crystal	space group	case	observed	method	remark	result
SnGeTe2	Cm	-	-	r2SCAN meta-GGA	-	density 6.04 g/cm³; energy above competing phases 35 meV/atom; cohesive energy 3.05 eV/atom
ZrTaSiBO8	I-4m2	temperature: 300	-	Boltzmann equation in PET-MAD, on a structure that the potential relaxed and DFT didn't	-	mean lattice thermal conductivity at 300 K by the Boltzmann equation in a learned potential 13.93 W/(m K); lattice thermal conductivity in its best direction at 300 K by the Boltzmann equation in a learned potential 16.08 W/(m K); lattice thermal conductivity in its worst direction at 300 K by the Boltzmann equation in a learned potential 12.85 W/(m K); ratio of the best direction's lattice thermal conductivity to the worst's at 300 K by the Boltzmann equation in a learned potential 1.25; mean lattice thermal conductivity with one isotope of each element at 300 K by the Boltzmann equation in a learned potential 14.01 W/(m K); mean width of the phonons, as a share of their frequency, at 300 K by the Boltzmann equation in a learned potential 1.20 %
CeBiNTe2	No. 129	(001) slab	-	r2SCAN meta-GGA	-	surface energy 0.09 J/m²
ordered NiSb0.5As0.5	No. 187	(10-11) slab, treated as non-magnetic	-	r2SCAN+rVV10	-	surface energy 1.00 J/m²
MgGa2N2	R-3m	gap: HSE06, wavelength: 225, period: 100, width: 30, height: 150	-	Meep, on r2SCAN with the gap of HSE06	-	wire grid's extinction ratio at 225 nm 33.8 dB; wire grid's transmittance at 225 nm 28 %
Lu3AsSeS	No. 44	-	-	r2SCAN meta-GGA	-	volume 21.4 Å³ per atom
HfTe	No. 129	(001) slab	-	r2SCAN+D4	-	surface energy 0.20 J/m²
Fe3Si	No. 223	(210) slab	-	r2SCAN meta-GGA	-	work function 4.44 eV
Y3NiRh2	No. 63	-	-	phonons alone in r2SCAN, at 300 K	-	mean free path of electrons at 300 K in r2SCAN, with any correction for spin-orbit coupling 7.4 nm; phonon-limited resistivity at 300 K 28.85 μΩ cm
ZnBe2Te3	Cmc21	-	-	r2SCAN+rVV10	-	bulk modulus 58 GPa
Ni3Ga3Si4	No. 229	(110) slab, treated as non-magnetic	-	r2SCAN meta-GGA	-	surface energy 1.08 J/m²
Pb8MnTi7O24	No. 99	-	-	HSE06 hybrid DFT	-	calculated band gap 2.23 eV
Na2GeS3	No. 41	-	-	r2SCAN meta-GGA	-	density-of-states mass of the electrons 0.66 mₑ; density-of-states mass of the holes 1.26 mₑ; electrons' least distance to the next band, among the states near their edge 0.26 eV; electron mass in the lightest direction 0.66 mₑ; electron mass in the heaviest direction 0.89 mₑ; distance from the electrons' edge to the other spin's 0.00 eV
Ca2Y3Te4Cl2	No. 164	-	-	r2SCAN+rVV10	-	bulk modulus 40 GPa
Sc3Mg2AlB12	No. 191	-	-	r2SCAN meta-GGA	-	magnetic moment 0.00 μB per atom
Sc6In2O	No. 225	-	-	Meep, on r2SCAN	-	wire-grid extinction ratio at 365 nm 18.4 dB; wire-grid transmittance at 365 nm 64 %
GaAlO3	No. 155	-	-	r2SCAN meta-GGA	-	formation energy -2.68 eV per atom
BiNiO3	No. 2	temperature: 300	-	r2SCAN+U	without scattering by spins	lattice thermal conductivity in its best direction at 300 K by the Boltzmann equation in r2SCAN+U 3.90 W/(m K); mean lattice thermal conductivity with one isotope of each element at 300 K by the Boltzmann equation in r2SCAN+U 3.24 W/(m K); lattice thermal conductivity along a at 300 K by the Boltzmann equation in r2SCAN+U 3.55 W/(m K); lattice thermal conductivity along b at 300 K by the Boltzmann equation in r2SCAN+U 2.99 W/(m K); lattice thermal conductivity along c at 300 K by the Boltzmann equation in r2SCAN+U 3.11 W/(m K)
alpha-Ga2O3	No. 167	temperature: 300, bands: hse06, carriers: electrons, doping: 19	-	strained cells' stresses (r2SCAN)	-	longitudinal modulus, as AMSET was given it 373 GPa
takedaite (Ca3(BO3)2)	-	-	-	Slack's formula on r2SCAN's elastic constants	-	lattice thermal conductivity at 300 K by Slack's formula 2.1 W/(m K)
Ti3ON	No. 148	compare: mixture	-	LDA against the same mixture relaxed again	-	energy in LDA above the mixture of its competing phases 14 meV per atom
LiBO2	No. 29	-	-	r2SCAN meta-GGA	-	lattice thermal conductivity in its best direction at 300 K by the Boltzmann equation in r2SCAN 27.63 W/(m K)
Ag3CuSi2Te6	No. 1	(1-10) slab	-	r2SCAN+rVV10	-	surface energy 0.41 J/m²
Ni3N	No. 182	(11-22) slab, treated as non-magnetic	-	r2SCAN meta-GGA	-	work function 4.70 eV
Ge2WO6	No. 136	-	-	r2SCAN+U	-	volume 10.1 Å³ per atom
Mo2MnB2	No. 127	-	-	r2SCAN meta-GGA	-	shear modulus 191 GPa; Young's modulus 467 GPa
ZnGa2SiSb4	No. 121	temperature: 600, bands: hse06, carriers: electrons, doping: 19	-	r2SCAN's bands fitted to HSE06's (with spin-orbit coupling)	-	band gap of the bands used, in HSE06 with spin-orbit coupling 0.85 eV
Mg3Pt3Ge4	No. 229	(111) slab	-	r2SCAN meta-GGA	-	surface energy 0.97 J/m²
GdScWO6	Pna21	-	-	r2SCAN meta-GGA	-	density 7.21 g/cm³; energy above competing phases -22 meV/atom; cohesive energy 6.92 eV/atom
Mg2GaSbN4	No. 82	-	-	r2SCAN meta-GGA	-	bulk modulus 144 GPa
defect chalcopyrite HgGa2Se4	No. 82	-	smallest direct gap 1.95 eV (thiogallate, 300 K, optical)	HSE06 hybrid DFT	-	calculated least direct gap 1.90 eV
HfBeGa2	No. 123	(212) slab	-	r2SCAN meta-GGA	-	work function 4.29 eV